Simulation summary

With PBEsol on HSE06 geometries, we obtain for Au on Si's site next to interstitial O in diamond cubic Si (Fd-3m) (charge 0, spin 1/2, about Cs symmetry, nucleus: Si with 4 Si at 2.33 to 2.36 Å, 4.72 Å from the atom with the most spin, mean of 2 alike) a net spin on the atom (in its Voronoi cell) of 0.017 electrons.

Calculations on the As_Si–V_Si complex in 4H-SiC (4H polytype, charge -1, spin 1, on the quasi-cubic site of Si and the quasi-cubic site of Si, about C1 symmetry, nucleus: Si with 4 C at 1.83 to 1.90 Å, 4.92 Å from the atom with the most spin) with PBEsol on HSE06 geometries yield a net spin on the atom (in its Voronoi cell) of 0.011 electrons.

Calculations on C on O's site next to a vacancy of O in monoclinic HfO2 (P21/c) (charge -1, spin 1/2, on the O site with 4 Hf at a mean 2.20 Å and the O site with 3 Hf at a mean 2.08 Å, about C1 symmetry, nucleus: Hf with 6 O at 2.03 to 2.24 Å, with the most spin) with DD-PBE0 on HSE06 geometries yield a net spin on the atom (in its Voronoi cell) of 0.322 electrons.

Calculations on a C_i center in beta-Si3N4 (No. 176) (charge +1, spin 1/2, about C1 symmetry, nucleus: Si with 4 N at 1.70 to 1.74 Å, 2.42 Å from the atom with the most spin) with DD-PBE0 on HSE06 geometries yield a net spin on the atom (in its Voronoi cell) of 0.024 electrons.

Calculations on the V_Hf–V_O complex in zircon-type HfSiO4 (charge -3, spin 1/2, about Cs symmetry, nucleus: O with 1 Si at 1.63 Å and 2 Hf at 2.12 to 2.29 Å, 3.31 Å from the atom with the most spin, mean of 2 alike) with r2SCAN on HSE06 geometries yield a net spin on the atom (in its Voronoi cell) of 0.015 electrons.

Calculations on the F_O–Sn_Si complex in quartz (SiO2) (No. 154) (charge 0, spin 1/2, about C1 symmetry, nucleus: Sn with 3 O at 1.93 to 1.97 Å, part of the defect and with the most spin) with PBEsol on HSE06 geometries yield a net spin on the atom (in its Voronoi cell) of 0.457 electrons.